DFT results

1. Y$_{10}$In$_3$Te$_3$ [P$\bar{6}$2m], neutral missing tellurium atom, 32-atom supercell, referenced to the pure elements: PBEsol defect formation energy 4.26 eV